Calculated properties

Task: estimate the r2SCAN+rVV10 result for a single Nb adatom at a close-packed step of Ag(100) (remark: this method missed its lab check on barriers; the adatom is metastable, as it's lower once it enters or rearranges the surface).
Answer: energy barrier for adatom hops across the upper terrace 0.601 eV, edge-diffusion activation barrier at the lower step edge (hop mechanism) 0.341 eV, step-descent barrier by hopping, from the upper step edge 1.017 eV, ES barrier for descent by hopping, E_saddle(step) − E_saddle(terrace) 0.465 eV, step-descent barrier by exchange, from the upper step edge 0.355 eV and excess energy of the exchange-descent transition state over the terrace-diffusion transition state -0.196 eV

Task: estimate the RPBE result for an isolated Pd adatom at the B-type step (triangular microfacet) on Rh(111) (remark: the same calculation in r2SCAN+rVV10 missed its lab check on barriers).
Answer: energy barrier for adatom hops across the upper terrace 0.125 eV, edge-diffusion activation barrier at the lower step edge (hop mechanism) 0.505 eV, step-descent barrier by hopping, from the upper step edge 0.484 eV, ES barrier for descent by hopping, E_saddle(step) − E_saddle(terrace) 0.377 eV, step-descent barrier by exchange, from the upper step edge 0.634 eV and excess energy of the exchange-descent transition state over the terrace-diffusion transition state 0.528 eV